Computed values

ordered CaS0.2Te0.8 (I-4m2) | PBEsol (remark: without LO-TO splitting) | top zone-centre optical mode: 303 1/cm
Hf2PdAg3 (P4mm) | PET-OMAD-S (machine-learned potential) (remark: without LO-TO splitting) | top zone-centre optical mode: 168 1/cm
Ti2TaSi3 (Pmmm) | MACE-MPA-0 (machine-learned potential) (remark: without LO-TO splitting) | top zone-centre optical mode: 320 1/cm
ScRuNiIn (F-43m) | MACE-MPA-0 (machine-learned potential) (remark: without LO-TO splitting) | top zone-centre optical mode: 198 1/cm
SbSO (I4/mmm), uniaxial [110] strain of -2% | HSE06 (remark: without LO-TO splitting) | top zone-centre optical mode: 541 1/cm
CaAgSbO4 (I-4), with the lattice vectors of CaAgAsO4 | r2SCAN (remark: without LO-TO splitting) | top zone-centre optical mode: 751 1/cm
BaAl2Sn3 (P6/mmm) | PBEsol (remark: doubtful: it relaxed to a cell whose proportions differ from the given one's by over 8%; without LO-TO splitting) | top zone-centre optical mode: 241 1/cm
BaSrGe4As4 (P2/m) | r²SCAN+rVV10 (remark: without LO-TO splitting) | top zone-centre optical mode: 219 1/cm
CdHgSe2 (Cm), +1.5% biaxial strain in the (001) plane | PBEsol (remark: without LO-TO splitting) | top zone-centre optical mode: 178 1/cm
BaCa4Cd (P4/mmm) | r2SCAN (remark: without LO-TO splitting) | top zone-centre optical mode: 168 1/cm
Hf2ZrIn (P4/mmm) | HISS (remark: without LO-TO splitting) | top zone-centre optical mode: 175 1/cm
Sn2SSe2Te (P3m1) | rVV10 (remark: without LO-TO splitting) | top zone-centre optical mode: 269 1/cm